Simulation summary

| Formula | Case | Method | Remark | Electron-impact total ionization cross section (TICS) at 50 eV [Å²] | Electron-impact total ionization cross section (TICS) at 70 eV [Å²] | Electron-impact total ionization cross section (TICS) at 100 eV [Å²] | Electron-impact total ionization cross section (TICS) at 200 eV [Å²] | Electron-impact total ionization cross section (TICS) at 500 eV [Å²] | Electron-impact total ionization cross section (TICS) at 1000 eV [Å²] |
|---|---|---|---|---|---|---|---|---|---|
| gaseous Mo(cod)(CO) | name: carbonyl(1,5-cyclooctadiene)molybdenum | binary-encounter-Bethe (BEB) theory on G0W0 levels//ωB97X-D3(BJ) | not checked against measurements | 32.0 | 33.2 | 32.0 | 25.1 | 14.6 | 8.83 |